B7P2Bi3Sb2 in R3m, no. 160, at 5 GPa by SevenNet-l3i5 (machine-learned potential) (remark: without LO-TO splitting) → maximum zone-center phonon frequency (no LO-TO splitting) 768 cm-1
YCu2GeSi in I4mm, no. 107 by HSE12s → lowest optical phonon frequency at Γ (imaginary shown as negative) 103.6 cm-1
Ga3SeP2 in Immm, no. 71 by HSE06 → formation enthalpy -0.19 eV/atom
Mg2AgAlTe4 in I-42m, no. 121 by LDA → hole effective mass mh* harmonically averaged over directions 0.363 mₑ
RhCu2Al in P4/mmm by HSEsol → calculated band gap Eg 0.00 eV
RhCu8 in I4/mmm by HSE06 → formation enthalpy 0.00 eV/atom
Pb2HgSn3Se6 in C2/m, -2% uniaxial strain along [010] by PET-MAD-S 1.6 (machine-learned potential) (remark: without LO-TO splitting) → maximum zone-center phonon frequency (no LO-TO splitting) 198 cm-1
CsKPbF6 in P3m1, -1% biaxial strain in the (0001) plane by r²SCAN → strain energy per atom 0.534 meV atom⁻¹, mean biaxial stress (tension positive) -0.483 GPa
Al3Ga2As5 in Imm2, no. 44 by PBEsol+D3(BJ) → formation enthalpy -0.32 eV/atom
CsRbK2I4 in P2/m, no. 10 by MS-PBEl → average volume per atom 54.4 Å³/atom
zinc blende SiGe, +0.5% biaxial strain in the (111) plane by LDA → strain energy per atom 0.641 meV atom⁻¹, mean biaxial stress (tension positive) 0.946 GPa
NbP2 in C2/m, no. 12, +3.6% uniaxial strain along [010], other dimensions held by AM05 → strain energy per atom 15.93 meV atom⁻¹, stress along the uniaxial loading direction (positive for tension) 9.112 GPa